First-principles data

Compound & Space group & Theory & Result \\
\hline
Pd4Ni3H2 & I-4m2 & r2SCAN & largest atomic moment 1.02 μB; magnetisation 0.07 T; size of the spin polarisation at Fermi level 5 %; lead of parallel spins over the best other order -4.8 meV per magnetic atom \\
LaLi3P2 & P-3m1 & r2SCAN & shear modulus 46.7 GPa; Young's modulus 111 GPa \\
PdRb2Cl4 & P4/mmm & HSEsol & net magnetic moment 0.0 μB per atom \\
Na4GeO4 & Cmcm & a learned potential, on a structure that the potential relaxed and DFT didn't & volume by a learned potential, on a structure that it relaxed and DFT didn't 13.40 Å³ per atom; formation energy by a learned potential, on a structure that it relaxed and DFT didn't -1.919 eV per atom; energy above rivals by a learned potential, on a structure that it relaxed and DFT didn't 60 meV per atom \\
Fe3KO4 & I-42d & r²SCAN+U & volume 19 Å³ per atom \\
AlCoLa2O6 & R-3 & r²SCAN+U & density 6.99 g/cm³; energy above competing phases -1 meV/atom \\
TiNi4Li2O8 & P-1 & r2SCAN & net magnetic moment 0.1 μB per atom \\
HfK2S3 & Fddd & G₀W₀@r²SCAN, before the exciton & calculated band gap by G0W0, before the exciton 3.69 eV \\